Calculated properties

[LDA] ordered SnS₀.₅Se₁.₅ [P3m1], Al substitutional on Sn (site 1 of 4), 1 in 12 (remark: doubtful: it includes the strain energy of another functional's geometry): ΔE_sub = -0.66 eV
[r²SCAN+rVV10] LN-type ZnTiO₃, Cr substitutional on Ti, 1 in 8: ΔE_sub = 4.03 eV
[OFR2] Ag₂TlAlS₄ [I4̄] (remark: doubtful): directionally averaged hole effective mass (harmonic mean) = 0.494 m_e
[r²SCAN] TiVO₄ [C2/m]: E_form = -2.97 eV per atom
[HSE06] ScZrTe [P4/nmm], (100) surface, 12.2 Å film: electronic density of states near the Fermi level (within about 0.2 eV) = 0.560 states/eV per atom
[PET-OMat-S (machine-learned potential)] BaPt₄B₄ [I4/m]: Hill-averaged shear modulus G_H = 27.37 GPa, Young's modulus E in the Hill approximation = 77.77 GPa, C11 = 235.0 GPa, C12 = 129.5 GPa, C13 = 138.3 GPa, C33 = 195.7 GPa
[TM] Y₂Pt₂Sn [P4/mbm]: calculated electronic band gap = 0.00 eV
[LDA] monoclinic Pt₃Si, Au substitutional on Pt (site 1 of 3), 1 in 24 (remark: doubtful: it includes the strain energy of another functional's geometry): ΔE_sub = 0.95 eV
[HSE06] CoCu₈ [I4/mmm], (001) surface, 7.1 Å film (remark: doubtful: it includes the strain energy of another functional's geometry): surface energy σ = 1.44 J/m²
[AM05] TiNb₂Mn₃ [P4/mmm], (110) surface, 4.2 Å film: electronic density of states near the Fermi level (within about 0.2 eV) = 1.380 states/eV per atom, maximum local spin moment = 1.599 μ_B
[r²SCAN+rVV10] ordered PtSe₁.₈Te₀.₂ [P1], neutral vacancy on the Se sublattice (site 2 of 9), 30-atom cell: electronic density of states near the Fermi level (within about 0.4 eV) = 0.265 states/eV per atom
[r²SCAN] TaMnPt₂ [I4/mmm], (100) surface, 7.7 Å film: work function φ = 4.66 eV
[PBEsol] Sr2NiO3Cl [P4/nmm]: E_form = -2.13 eV per atom
[PBEsol] Mo₅CuAl₂ [P4̄m2], neutral vacancy on the Cu sublattice, 32-atom cell: electronic density of states near the Fermi level (within about 0.4 eV) = 0.638 states/eV per atom
[HSE06] MgLa₄Ru [F4̄3m] (remark: doubtful: it includes the strain energy of another functional's geometry): E_form = -0.26 eV per atom
[PBEsol] Sr2RhZn [R3m], neutral Sr vacancy (site 2 of 2), 28-atom cell: electronic density of states near the Fermi level (within about 0.4 eV) = 0.585 states/eV per atom